DFT results

W3Pd2 in I4/mmm, biaxially strained by +3% in the (110) plane
functional: HSE06
remark: doubtful
E_strain: 10.83 meV/atom

ordered ZnGa0.5Al0.5 in C2/m, biaxially strained by +1.2% in the (001) plane
functional: HSE06
remark: doubtful
E_strain: 2.514 meV/atom

ordered Ge0.75Si0.25 in C2/m, +1.5% uniaxial deformation along [100]
functional: Tersoff (force field)
E_strain: 2.395 meV/atom
uniaxial stress (tension positive): 2.320 GPa

GeSi5 in P-3m1, -2% uniaxial deformation along [0001]
functional: PBEsol
E_strain: 4.477 meV/atom
uniaxial stress (tension positive): -3.476 GPa

FeZn6 in Fm-3m, biaxially strained by +3% in the (111) plane
functional: PBEsol
E_strain: 15.16 meV/atom
mean in-plane stress (negative in compression): 5.583 GPa

cubic LaAlO3, biaxially strained by -1% in the (001) plane
functional: LDA
E_strain: 3.151 meV/atom
mean in-plane stress (negative in compression): -4.566 GPa

BaSrAl4S8 in C222, +1% biaxial strain in the (100) plane
functional: PET-MAD-S 1.6 (machine-learned potential)
E_strain: 1.122 meV/atom
mean in-plane stress (negative in compression): 0.719 GPa

Ti2GaC in R3m, +2% uniaxial strain along [1-100], other dimensions held
functional: SevenNet-0 (machine-learned potential)
E_strain: 4.158 meV/atom
uniaxial stress (tension positive): 4.716 GPa

In2Al5As6Sb in R3m, +1.5% uniaxial deformation along [1-100]
functional: vdW-DF3-opt1
E_strain: 1.311 meV/atom
uniaxial stress (tension positive): 1.216 GPa

AcLaTl2Te3Se in C2/m, (001) plane strained biaxially by +1%, remaining dimensions unchanged
functional: PET-OMat-S (machine-learned potential)
E_strain: 1.490 meV/atom
mean in-plane stress (negative in compression): 0.596 GPa

K4HgP2 in R-3m, biaxially strained by +1% in the (11-20) plane
functional: r²SCAN
E_strain: 0.844 meV/atom
mean in-plane stress (negative in compression): 0.400 GPa

Zr3Ir2Cu in Cmmm, -3% uniaxial deformation along [001]
functional: PBEsol
remark: doubtful
E_strain: 6.263 meV/atom

LaYO2Te in I4mm, -2.4% biaxial strain in the (001) plane, other dimensions held
functional: SevenNet-0 (machine-learned potential)
E_strain: 14.00 meV/atom
mean in-plane stress (negative in compression): -4.557 GPa

Cr8Al in I4/mmm, -1% uniaxial deformation along [001]
functional: PET-OMat-S (machine-learned potential)
E_strain: 1.211 meV/atom
uniaxial stress (tension positive): -3.318 GPa

Fe5Co2Pt2Ni in P4mm, biaxially strained by +2.4% in the (100) plane
functional: SevenNet-l3i5 (machine-learned potential)
E_strain: 7.819 meV/atom
mean in-plane stress (negative in compression): 4.505 GPa

B2 RhIn, biaxially strained by -1.5% in the (001) plane
functional: r²SCAN
remark: doubtful
E_strain: -4.927 meV/atom

Ca2Au5Al2 in P4/mmm, biaxially strained by +0.5% in the (100) plane
functional: BLYP
E_strain: -0.025 meV/atom
mean in-plane stress (negative in compression): 0.131 GPa

NaGaCr2O8 in C2/m, +2.4% biaxial strain in the (100) plane
functional: PET-MAD-S 1.6+D3(BJ) (machine-learned potential)
E_strain: 5.557 meV/atom
mean in-plane stress (negative in compression): 2.786 GPa

β-SnS, biaxially strained by -1% in the (010) plane
functional: r²SCAN
E_strain: 1.966 meV/atom
mean in-plane stress (negative in compression): -1.230 GPa

ZrAu4 in I4/m, (001) plane strained biaxially by +2%, remaining dimensions unchanged
functional: EAM (force field)
E_strain: 11.72 meV/atom
mean in-plane stress (negative in compression): 4.789 GPa

FeCoPI, two-dimensional structure, in-plane strain: +3%, biaxial
functional: LDA
remark: doubtful
E_strain: 18.45 meV/atom
mean in-plane stress (σ_xx + σ_yy)/2 (negative in compression): 2.775 N/m

Cs2SiH6 in Fm-3m, +2% uniaxial deformation along [001]
functional: r²SCAN
E_strain: 0.371 meV/atom
uniaxial stress (tension positive): 0.422 GPa

C14 TiCr2 in P63/mmc, -2.25% biaxial strain in the (10-10) plane, other dimensions held
functional: r²SCAN
remark: doubtful
E_strain: 21.14 meV/atom

LaSc3Co4Ge2Si2 in I4mm, biaxially strained by -3% in the (001) plane
functional: r²SCAN+SOC
E_strain: 19.37 meV/atom
mean in-plane stress (negative in compression): -6.517 GPa